Simulation summary

r²SCAN run on InGa4N4Sb (Imm2) finished: electronic density of states near the Fermi level (within about 0.4 eV) = 0.093 states/eV per atom
PET-OMat-S+D3(BJ) (machine-learned potential) run on AuPS2 (Pm) finished: volume per atom = 21 A^3/atom
HISS run on Ti2CoGa3 (P63/mmc), (10-10) surface plane, 8.7 Å thick film finished: net magnetic moment μ = 0.6 μB per atom
HSE run on NbSeI (F-43m), (110) surface plane, 9.4 Å thick film finished: calculated band gap = 0.4 eV